First-principles data

According to r2SCAN+rVV10 on rev-vdW-DF2 geometries, an ordered monolayer of the carboxylic acid C7H6O2 (R-COOH → RCOO* + ½ H2, R = phenyl) on adsorbate-free RuAl(110) (molecules packed at 3.19 per nm², 2 to a cell) (remark: not checked against measurements; r2SCAN+rVV10's magnetism here may be an artefact) has a work function of the unfunctionalized surface of 4.82 eV. At the PBEsol on r2SCAN geometries level, Os diffusing by the vacancy mechanism in orthorhombic TiSi2 [#63] (on the Ti site, paired with a V_Ti, axes a < c < b) (remark: the same calculation in r2SCAN missed its lab check; an upper bound) shows an extrinsic diffusion activation energy (fixed vacancy concentration) of 4.27 eV. At the BEEF-vdW on rescaled rev-vdW-DF2 geometries level, H penetration into Mo(100) (H coverage 1.3 atoms/nm², from the most stable surface site to the most stable subsurface site up to 2.15 Å deep) (remark: the same calculation in rev-vdW-DF2 missed its lab check) shows an overall activation barrier E_a (not ZPE-corrected) of 1.37 eV. According to HSE06 on r2SCAN geometries, an In atom (bonded to 6 O at 2.12 to 2.59 Å) in amorphous In-Zn oxide (In:Zn = 1:2) (defect-free, quenched sample 4) (remark: such values missed their lab check, which had only other elements; a learned potential made the glass; the sign means little, as η is near 1) has a ¹¹⁵In C_Q of -191 MHz. At the LAK with a full core hole on r2SCAN geometries level, an O atom (neighbours Ga at 1.84 Å (which has 4 O), Zn at 1.88 Å (4 O), Zn at 1.90 Å (4 O)) in amorphous oxide of Ga and Zn in the atomic ratio 1:2 (defect-free quenched configuration #5, spectral broadening 1 eV, measured ZnO peak used as the energy calibration standard) (remark: such values missed their lab check; a learned potential made the glass) shows a photon energy at which the O K-edge absorption cross section first reaches 0.25 Mb of 532.10 eV, an intensity-weighted mean energy of the O K-edge absorption (528–548 eV) of 538.49 eV, an O K-edge NEXAFS peak position (1st of 4) of 534.2 eV, a position of the 2nd of 4 oxygen K-edge absorption peaks of 536.9 eV, an O K-edge XANES peak position (peak 3 of 4) of 539.7 eV and a photon energy of the 4th of 4 absorption maxima at the oxygen K edge of 546.0 eV. At the r2SCAN level, Ni_Ce in ceria (CeO2) shows a number of unpaired electrons (q = +5) of 3, a number of unpaired electrons (q = +3) of 1, a number of unpaired electrons (q = +2) of 0.0, a number of unpaired electrons (q = +1) of 1, a number of unpaired electrons (q = -1) of 1 and a number of unpaired electrons (q = -2) of 0.0. At the r2SCAN+rVV10 level, K_As in monoclinic As2Se3 [#12] (at the 4i position with 3 Se nearest neighbours at 2.47 Å on average) shows a Bader charge of the K atom in charge state 0 of 0.78 e and a Bader charge of the K atom in charge state -2 of 0.75 e. At the RPBE on rescaled r2SCAN geometries level, (10-10) cleavage with C replacing N atoms at the fracture plane in hexagonal TaN [#187] (WC structure type, 2.95 C/nm² = 1 per 4 primitive 2D cells, no net cell charge, interplanar spacing at the cut 1.70 Å, terminations N and Ta on the two faces) (remark: not checked against measurements; may be of another magnetic state; the clean faces are a reconstruction, which may need heat to form) shows a relaxed ΔW_sep per C atom (bulk-to-surface E_seg, negative if embrittling) of 0.30 eV, a relative change in relaxed cleavage energy compared with the pristine crystal of 4.8 % and a relaxed work of separation W_sep (both surfaces combined) of 3.06 J m-2. According to LDA on r2SCAN+rVV10 geometries, a ferroelectric Pca2_1 ZrO2(001) film sandwiched between Pt(111) electrodes under short-circuit conditions (t_FE = 8 cation layers, Pt (fcc) strained to the FE, abrupt interfaces, single domain, P referenced to Fm-3m fluorite) (remark: the same calculation in r2SCAN+rVV10 missed its lab check; the electrode is strained by up to 5.3%; an electrode reconstructed; includes any change in the interface's bonding) has a ferroelectric modulation of the electron barrier height (polarisation away from minus towards the electrode) of -0.40 eV. At the rev-vdW-DF2 level, the band of the Hf-O stretch of OH bonded to two Hf (one mode per cell) at the reacting site after the step O-H* + MoOCl4 → O-MoOCl3* + HCl on hydroxylated m-HfO2(-111) with 2.3 terminal and 2.3 bridging OH groups per nm² (cell covering 1.3 square nanometres) (remark: such values missed their lab check in r2SCAN+rVV10; other bonds also changed, which the equation doesn't show; the product may have lower forms; less sure, as it couples to atoms that were held) shows a vibrational frequency in the harmonic approximation of 520 cm^-1. At the LDA level, polar o-ZrO2 with 3.12% of the cations replaced by Zn and 1.56% of the O sites left vacant as compensation (on a (001) polar-phase template at +2% epitaxial strain, in its own energetically favored orientation, one Zr31ZnO63 quasirandom configuration) (remark: not checked against measurements) shows a ΔE vs. polar Pca21 film of -12.5 meV per formula unit. At the TASK on r2SCAN geometries level, GaSb (space group F-43m) doped with 5.5×10²⁰ cm⁻³ Sc occupying 3.12% of the Ga sublattice (non-SOC calculation, ordered array of charge-neutral dopants, undoped r2SCAN+rVV10 cell parameters) (remark: not checked against measurements) shows a number of free carriers per dopant atom in the host bands of 0.00. At the r2SCAN with half a core hole level, an O atom (neighbours Ga at 1.90 Å (which has 5 O), Zn at 1.93 Å (4 O), Zn at 1.97 Å (5 O), In at 2.64 Å (5 O); 2.66 Å from the defect) at an O vacancy (charge +2; the missing O was bonded to 2 In, 1 Ga and 1 Zn; nearest metals In at 2.4 Å, In at 2.5 Å, Ga at 2.6 Å, Zn at 2.9 Å and Zn at 3.0 Å) in amorphous In-Ga-Zn-O (In:Ga:Zn = 3:2:1) (remark: such values missed their lab check; a learned potential made the glass) shows an O K-edge NEXAFS onset shift referenced to the same atom without the defect of -0.68 eV and a change in oxygen K-edge X-ray absorption centroid energy from that of the same atom without the defect of -0.12 eV. At the HSE06 level, Be_Zr in monoclinic ZrO2 [#14] (charge -1, spin 1/2, about C1 symmetry, nucleus: O with 3 Zr at 2.12 to 2.27 Å and 1 O at 2.19 Å, with the most spin) (remark: this charge is never the stable one) shows an atomic p spin population ρ_p (PAW sphere) of 0.548 electrons. At the DD-r2SCAN level, Ga on Si's site next to a vacancy of Ge in zinc-blende SiGe [F-43m] (an ordered alloy, net spin 1 μB at charge 0 and 2 μB at charge -1) (remark: the same atoms are lower as another defect; the spin is unsure; such values missed their lab check) shows a ΔE_rel at q = 0, initial geometry q = -1 of 0.11 eV, a Huang–Rhys factor S for relaxation in charge state 0 from the geometry of charge state -1 of 11, an effective phonon energy ħΩ in charge state 0, along the 0/-1 configuration coordinate of 9 meV, a ΔE_rel at q = -1, initial geometry q = 0 of 0.16 eV, a Huang–Rhys factor S for relaxation in charge state -1 from the geometry of charge state 0 of 14 and an effective phonon energy ħΩ in charge state -1, along the 0/-1 configuration coordinate of 11 meV. According to optB86b-vdW on r2SCAN geometries, Pt diffusing by the vacancy mechanism in cubic HfC [#225] (on the C sublattice, in a pair with one C vacancy) (remark: not checked against measurements; activation energies built on it missed their lab check) has a migration energy for three-dimensional diffusion of 3.98 eV and a highest saddle-point energy for solute jumps, relative to the most stable solute–vacancy pair of 2.14 eV.